A Mg–Sc defect pair (Mg_Si–Sc_Si) in 4H-silicon carbide (4H polytype, charge +1, spin 2, on the hexagonal site of Si and the quasi-cubic site of Si, about Cs symmetry, nucleus: C with 3 Si at 1.85 to 1.86 Å and 1 Mg at 2.15 Å, 6.63 Å from the atom with the most spin) was studied in HSE (remark: the ground state is unsure), where its ¹³C hyperfine tensor eigenvalue with the smallest absolute value equals 0.96 MHz, its principal ¹³C hyperfine coupling constant of intermediate magnitude equals 1.37 MHz, its ¹³C hyperfine principal value A_zz (largest in magnitude) equals 30.4 MHz and its core spin-polarisation contribution to the ¹³C Fermi contact term equals -11.9 MHz.